optB88-vdW//r2SCAN+rVV10 gives the reaction [C5H7O2]* + Mo(NtBu)2(NMe2)2 → NMe2* + [C5H7O2]Mo(NtBu)2(NMe2)* (Mo(NtBu)2(NMe2)2 = bis(tert-butylimido)bis(dimethylamido)molybdenum) at a full inhibitor layer of acetylacetone (enol) (bound by Hacac → C5H7O2* + ½ H2; 3.4 per nm²), less one molecule per cell, on clean (100) surface of TiN (in-plane cell area 1.78 nm²) (remark: not checked against measurements; other bonds change too) a reaction energy with the products still adsorbed, referenced to the separated reactants of 0.20 eV.

rev-vdW-DF2 gives Ta substituting for one Mo atom 4.0 Å beneath the stepped Mo(321) surface a height h of Ta above the top atoms of the bare surface of -4.00 angstrom, a distance of Ta from the ideal lattice position of 0.01 angstrom, a d_min(Ta–Mo) of 2.74 angstrom, an atoms-in-molecules (AIM) charge of tantalum of 0.52 e and a largest shift in a host atom's position of 0.04 angstrom.

ωB97M-V//ωB97X-D3(BJ) gives gaseous [GaH3]2 (name: gallium trihydride dimer) a vertical IE of 11.14 eV.

r2SCAN on HSE06 geometries gives the vacancy–vacancy complex (VB–VN) in c-boron nitride (q = +1, S = 1/2, approximate Cs symmetry) a total spin-up minus spin-down population of the B atoms of -0.02 electrons and a total spin-up minus spin-down population of the N atoms of 1.02 electrons.

rev-vdW-DF2 predicts that Pd7P3 (R-3) has a shortest Pd-Pd interatomic distance of 2.761 angstrom and a shortest P-Pd interatomic distance of 2.307 angstrom.

transition-state theory on rev-vdW-DF2//r2SCAN+rVV10 predicts that the reaction Hf(OtBu)4 → Hf(OtBu)3* + OtBu* (Hf(OtBu)4 = tetrakis(tert-butoxo)hafnium) at a full inhibitor layer of pyridine (bound by pyridine → pyridine*; 2.5 per nm²), less one molecule per cell, on clean Ru(0001) surface (1.57 nm² supercell, gas pressure 10 Pa) (remark: not checked against measurements; from a constrained structure, not a true saddle; with estimated vibrations) has a log10 k_fwd (k_fwd in s⁻¹, adsorbed reactant) at 250 °C of 4.0.

transition-state theory on optB88-vdW//r2SCAN+rVV10 predicts that the reaction HfI4 → HfI3* + I* at a full inhibitor layer of pyridine (bound by pyridine → C5H4N* + ½ H2; 4.7 per nm²) on clean Cu(111) surface (1.48 nm² supercell, gas pressure 10 Pa) (remark: not checked against measurements; the inhibitors move aside, over an unknown barrier; with estimated vibrations) has an Arrhenius activation energy of the reaction from the adsorbed state at 250 °C of 1.19 eV, a log10 k_fwd (k_fwd in s⁻¹, adsorbed reactant) at 250 °C of 1.3, a common logarithm of the rate coefficient for the reverse process (per second) at 250 °C of 10.9 and a log10 of the one-way (forward) rate per site in s⁻¹ at 250 °C, with no reverse reaction of -6.3.

rev-vdW-DF2 gives the reaction Al(N(CH3)2)3Cl* → Al(N(CH3)2)2Cl* + N(CH3)2* on Al-terminated Al3Ti(110) (remark: this method missed its lab check) a forward activation barrier from the adsorbed reactant of 0.46 eV.

RPBE gives Heusler Cu2ZrAl (Fm-3m) (remark: not checked against measurements) a ballistic conductance per unit area across the (001) plane of 0.554 ×10¹⁵ S/m², a ballistic conductance per unit area across the (110) plane of 0.590 ×10¹⁵ S/m², a ballistic conductance per unit area across the (111) plane of 0.625 ×10¹⁵ S/m² and a ballistic conductance per area, mean over all planes of 0.593 ×10¹⁵ S/m².

rev-vdW-DF2 on r2SCAN+rVV10 geometries predicts that the reaction Si-H + H2 → Si-H + H2 of one molecule with one Si-H bond in hydrogenated amorphous silicon carbon nitride (SiCN:H) with 39 at.% H (model composition Si₃₆N₂₂C₂₈H₅₄) (at one 1.46 Å Si–H bond selected for a low product energy, attacked Si coordinated by 1 H and 3 N, leaving H by 1 Si) (remark: barely checked against measurements; the glass is a bond-switching model; other bonds change too; probably about 0.2 eV too low, to judge by coupled cluster on molecules) has a relative TS energy ΔETS (w.r.t. the gas-phase reactant and guest-free glass) of 2.95 eV and a transition-state energy above the molecule's lowest state beside the bond of 2.96 eV.

r2SCAN+rVV10 predicts that Si-substituted Pca2₁ Hf₀.₅Zr₀.₅O₂, 6.25% of cation sites (uniform switching through the tetragonal structure, (111) film, ε_biax = 0%, one quasirandom Hf₁₅Zr₁₅Si₂O₆₄ cell) (remark: not checked against measurements; the tetragonal structure is distorted) has a switching barrier Eb of 21.9 meV per formula unit, an E_reversed − E_initial (dopants fixed in place) of 8.2 meV per formula unit, a half the switched polarization along c of 44.2 μC cm⁻² and a Ps along the film normal of 25.8 μC cm⁻².

DFT (r2SCAN) predicts that the hcp Ru(0001) / fcc Rh(111) junction (the lowest in energy of 3 small samples, listed from the bottom up, strained by up to 0.3%, close-packed rows parallel, with about 50% of the atoms exchanged at random between the two interfacial planes) (remark: this method missed its lab check; the mixing is imposed, and needn't be stable; it has moments that may be an artifact) has an adhesion work Wa of Rh on underlying Ru, inclusive of the demixing energy of 5.06 J m-2.

rev-vdW-DF2 predicts that the elementary step CpAl(N(CH₃)₂)2* → CpAl(N(CH₃)₂)* + N(CH₃)₂* over NiAl(110) with mixed Al/Ni termination has a transition-state Al–N bond length for the bond being broken of 3.30 angstrom, an absolute value of the transition-state imaginary frequency, frozen slab of 61 cm-1, a transition-state net Bader charge of the adsorbate of -0.43 e and a ΔE_ZPE‡ for the forward reaction of -0.05 eV.

r2SCAN+rVV10 predicts that polar orthorhombic (Pca21) HfO2 with Ca on 6.25% of the cation sites and Mo on 6.25% of the cation sites (stress-free, one quasi-random Hf28Ca2Mo2O64 cell) (remark: not checked against measurements) has a calculated band gap Eg (counting any defect levels) of 2.13 eV.

PBEsol ΔSCF on r2SCAN+rVV10 geometries predicts that a C atom (in C12H14Hf; bonded to 3 C and Hf; one of 2 alike) of the adsorbed product of the step O-H* + O-Hf(MeCp)2(OMe)* → (O)2Hf(MeCp)2* + MeOH (earlier: Hf(MeCp)2Me(OMe) binds at O-H and loses Me as CH4) on amorphous SiO2 with 4.1 OH per nm² (coverage 0.69 per nm²) (remark: not checked against measurements; one small patch, and a learned potential made the glass; the surface is metastable, as it has a lower form; the product may have lower forms) has a core-level C 1s binding-energy shift (relative to C bonded to 3 C and Hf in gaseous Hf(MeCp)2Me(OMe)) of 0.30 eV.

DFT (r2SCAN) gives L12 TaRh3 (Pm-3m) (r2SCAN structure) a ballistic conductance per unit area across the (001) plane of 0.765 ×10¹⁵ S/m², a ballistic conductance per unit area across the (110) plane of 0.737 ×10¹⁵ S/m² and a ballistic conductance per unit area across the (111) plane of 0.750 ×10¹⁵ S/m².

r2SCAN+rVV10 gives one CH4 molecule in a-SiC:H with 42 at.% H (modeled as Si₄₀C₄₄H₆₀) (at the transition state in the bottleneck of one cell, centered 1.55 Å from the nearest atom of the unperturbed glass, shortest contact H···H 1.59 Å) (remark: the glass is a bond-switching model) a total Bader charge of the molecule of -0.01 e, a longest intramolecular bond length of 1.091 angstrom, a displacement of the most displaced atom of the amorphous host of 1.25 angstrom and an energy cost of deforming the glass of 0.62 eV.

r2SCAN + Boltzmann transport with a constant relaxation time gives Ta₄N₅ (I4/m, no. 87) (crystal structure from r2SCAN) (remark: this method missed its lab check on Hall coefficients for a constant mean free path; so anisotropic that a polycrystal's value can lie far from the mean) an ordinary Hall coefficient R0 at 295 K in a weak field parallel to a (negative for electron-like carriers) of -1.34 ×10⁻¹⁰ m³/C, a normal Hall coefficient at 295 K in a weak magnetic field parallel to c (negative for n-type conduction) of -8.09 ×10⁻¹⁰ m³/C and a direction-averaged initial slope dρ_H/dB of the ordinary Hall resistivity at 295 K (negative if electron-like) of -3.59 ×10⁻¹⁰ m³/C.

r2SCAN with semicore states predicts that an O atom (bonded to 1 In and 3 Ga at 1.85 to 2.49 Å) in amorphous InGaZnO₄ quenched at 3 K/ps (undefected host, quenched structure no. 4) (remark: such values missed their lab check; a learned potential made the glass) has an electric quadrupole coupling constant C_Q of the O-17 nucleus of 3.57 MHz.

HSE06 on r2SCAN geometries predicts that an In atom (neighbours O at 2.06, 2.07, 2.08, 2.13 and 2.50 Å; nearest metal Ga at 3.11 Å; 2.34 Å from the defect) at an O vacancy (charge +1; the missing O was bonded to 3 In and 1 Zn; nearest metals In at 2.0 Å, Zn at 2.1 Å, In at 2.3 Å, In at 2.3 Å and In at 3.7 Å) in amorphous In-Ga-Zn-O (In:Ga:Zn = 2:1:1) (remark: not checked against measurements; a learned potential made the glass; it may ionize in a larger cell; this method's Ga and In couplings were 30 to 70% too small in two measured radicals; the isotropic part lacks core polarization; this form is never the stable one in HSE06) has a Fermi contact term for ¹¹⁵In of 317 MHz, a weakest principal hyperfine coupling to the indium-115 nucleus of 306 MHz, an intermediate-magnitude principal value of the ¹¹⁵In hyperfine tensor of 307 MHz and a largest-magnitude eigenvalue of the In-115 hyperfine matrix of 337 MHz.

HSE06 on r2SCAN geometries predicts that a Ga atom (neighbours O at 1.81, 1.86 and 1.89 Å; nearest metal Zn at 2.54 Å; 2.2 Å from the defect) with the most spin in its sphere at an O vacancy holding one H (charge 0; as H on metal; the missing O was bonded to 1 Ga and 3 Zn; nearest metals Zn at 1.7 Å, Zn at 2.0 Å, Ga at 2.2 Å, Zn at 2.7 Å and Ga at 3.3 Å) in a-GaZnO (Ga:Zn = 1:1) (remark: not checked against measurements; a learned potential made the glass; this method's Ga and In couplings were 30 to 70% too small in two measured radicals; the isotropic part lacks core polarization; this form is never the stable one in HSE06) has an isotropic hyperfine parameter for ⁶⁹Ga of 1517 MHz, a ⁶⁹Ga hyperfine tensor principal component with the smallest absolute value of 1447 MHz, an intermediate-magnitude ⁶⁹Ga A-tensor principal component of 1455 MHz and a ⁶⁹Ga HFC tensor principal value of greatest magnitude of 1649 MHz.

r2SCAN+rVV10 predicts that wurtzite GaN with 41.7% Sc on the cation sublattice, the Sc atoms filling neighboring basal planes in turn (Ga₂₈Sc₂₀N₄₈ periodic cell, no epitaxial constraint, relaxed lattice, free of domain walls) (remark: not checked against measurements) has a C11 of 279 GPa, a C12 of 124 GPa, a C13 of 119 GPa, a C33 of 265 GPa and a C44 of 60 GPa.

PBEsol on HSE06 geometries gives a Na atom occupying an In lattice site (NaIn) in cubic indium oxide (charge -1, spin 1/2, on the In site with 6 O at a mean 2.18 Å, about C1 symmetry, nucleus: O with 4 In at 2.13 to 2.25 Å, 2.69 Å from the atom with the most spin) (remark: this charge is never the stable one) an isotropic hyperfine interaction with the oxygen-17 nucleus of -2.13 MHz, a ¹⁷O dipolar hyperfine coupling T (A∥ = a_iso + 2T) of -13.6 MHz, a CQ(¹⁷O) of -2.15 MHz and a N↑ − N↓ in the atom's Voronoi cell of 0.083 electrons.

r2SCAN+rVV10 on rev-vdW-DF2 geometries predicts that an ordered monolayer of the carboxylic acid C12H24O2 (R-COOH → RCOO* + H*, R = undecyl, H* on a surface anion) on bare (1̄11)-oriented monoclinic HfO₂ surface (remark: this kind of calculation missed its lab check) has an optimal packing density in terms of energy per molecule, comparing 2.29 and 4.58 of 2.29 molecules/nm².